Calculated properties

Formula, Space group, Functional, Result
Ca4Te3I2, #12, r2SCAN+rVV10, closest Ca–Te contact distance 3.08 angstrom; closest Ca–I contact distance 3.20 angstrom
C13H9CdN5S5, P-1, r2SCAN+rVV10, closest N–H contact distance 1.07 angstrom; closest C–H contact distance 1.08 angstrom; closest C–N contact distance 1.17 angstrom; closest C–S contact distance 1.63 angstrom; closest Cd–N contact distance 2.26 angstrom
CdP2O6, C2/c, r²SCAN, closest P–O contact distance 1.47 angstrom; closest Cd–O contact distance 2.20 angstrom
Mn5Co4Ru, #123, r²SCAN, closest Mn–Co contact distance 2.46 angstrom; closest Mn–Ru contact distance 2.59 angstrom
Cr2Mn, #139, r²SCAN, closest Cr–Cr contact distance 2.61 angstrom; closest Cr–Mn contact distance 2.63 angstrom
Fe3Pt12Cu, #123, r²SCAN, closest Fe–Pt contact distance 2.69 angstrom; closest Pt–Pt contact distance 2.74 angstrom; closest Pt–Cu contact distance 2.75 angstrom
Cs5Rb2OCl, #36, r2SCAN+rVV10, closest Cs–O contact distance 2.69 angstrom; closest Cs–Cl contact distance 3.40 angstrom; closest Cs–Rb contact distance 4.83 angstrom; closest Rb–Rb contact distance 4.91 angstrom
Sc2IrAl8, P4/mmm, r²SCAN, closest Ir–Al contact distance 2.50 angstrom; closest Al–Al contact distance 2.75 angstrom; closest Sc–Al contact distance 2.89 angstrom